At the HISS level, a V_O–2F complex near the a-SiO2/a-InGaZnO4 interface in model 2 (at a depth of 1.8 Å in amorphous SiO2 from interface 2) (remark: one site in one model; not checked against measurements) shows a passivation energy with respect to molecular F2 for EF at midgap of amorphous InGaZnO4 (exothermic < 0) of -5.36 eV and a passivation reaction energy (negative if exothermic) from 2 HF, releasing H2, Fermi level at mid-gap of amorphous InGaZnO4 of 0.72 eV. According to HISS, tungsten on the gallium site with added fluorine near the interface of a-Al2O3 on a-InGaZnO4 (at a depth of 2.4 Å in amorphous InGaZnO4 from interface 1) (remark: one site in one model; includes a wider rearrangement of the stack; not checked against measurements) has a passivation energy with respect to molecular F2 for EF at midgap of amorphous InGaZnO4 (exothermic < 0) of -3.50 eV and a passivation reaction energy at the midgap Fermi level of amorphous InGaZnO4, HF consumed and 1/2 H2 formed (negative if exothermic) of -0.46 eV. At the DFT-r2SCAN level, the oxygen vacancy complexed with 2 F in the vicinity of the interface of amorphous Al2O3 with bixbyite-type In2O3(001) (at a depth of 0.1 Å in amorphous Al2O3 from interface 1) (remark: one site in one model; a nearby site is lower; a lower state of another sort isn't counted; a lower structure may be missing; not checked against measurements) shows a passivation reaction energy Er w.r.t. molecular F2, with the Fermi level midway between the VBM and CBM of In2O3 in the bixbyite structure (negative values exothermic) of -6.01 eV and a passivation reaction energy (negative if exothermic) from 2 HF, releasing H2 (Fermi level at mid-gap of bixbyite In2O3) of -0.38 eV.